Computed values

Calculations on hcp Ru (11-22)[1-100] symmetric tilt grain boundary containing B (1 solute atom per 0.95 nm²) with r2SCAN meta-GGA (remark: this method missed its lab check) yield a segregation energy from an interstitial site in bulk Ru (negative if bound) (most stable site) of -1.52 eV.